We ran DFT (r2SCAN) on RhPdSi2 (space group Pmc21) and found that its reflectance (λ = 450 nm) is 48 %, its reflectance (λ = 550 nm) is 44 %, its reflectance (λ = 633 nm) is 43 % and its reflectance (λ = 650 nm) is 44 %.
We ran DFT (r2SCAN) on Zr₂Ni₂Ga (space group #71) and found that its reflectance (λ = 450 nm) is 50 %, its reflectance (λ = 550 nm) is 49 %, its reflectance (λ = 633 nm) is 57 % and its reflectance (λ = 650 nm) is 59 %.
We ran DFT (r2SCAN) on ScMoC₂ (space group #166) and found that its reflectance (λ = 450 nm) is 42 %, its reflectance (λ = 550 nm) is 48 %, its reflectance (λ = 633 nm) is 48 % and its reflectance (λ = 650 nm) is 47 %.
We ran DFT (r2SCAN) on Sc₂CuAl₃ (space group #166) and found that its reflectance (λ = 450 nm) is 47 %, its reflectance (λ = 550 nm) is 52 %, its reflectance (λ = 633 nm) is 54 % and its reflectance (λ = 650 nm) is 56 %.
When Li2MgRhO4 (space group P2/m) is calculated with DFT (r2SCAN), the reflectance (λ = 450 nm) is 18 %, the reflectance (λ = 550 nm) is 13 %, the reflectance (λ = 633 nm) is 18 % and the reflectance (λ = 650 nm) is 22 %.
We ran DFT (r2SCAN) on Rh₆Ga₂B (space group #225) and found that its reflectance (λ = 450 nm) is 60 %, its reflectance (λ = 550 nm) is 65 %, its reflectance (λ = 633 nm) is 63 % and its reflectance (λ = 650 nm) is 61 %.
When Zr₄AuGaN₂ (space group #187) is calculated with DFT (r2SCAN), the reflectance (λ = 450 nm) is 47 %, the reflectance (λ = 550 nm) is 54 %, the reflectance (λ = 633 nm) is 56 % and the reflectance (λ = 650 nm) is 57 %.
When CaPdAgIn (space group #216) is calculated with DFT (r2SCAN), the reflectance (λ = 450 nm) is 46 %, the reflectance (λ = 550 nm) is 77 %, the reflectance (λ = 633 nm) is 84 % and the reflectance (λ = 650 nm) is 84 %.